Simulation summary

crystal & theory & remark & lowest hopping diffusion barrier [eV] & adatom–substrate atom exchange barrier [eV] \\
\hline
single Ru adatom on the Cu(100) surface & DFT-PBEsol & the same calculation in r2SCAN+rVV10 missed its lab check on barriers & 0.930 & 0.704 \\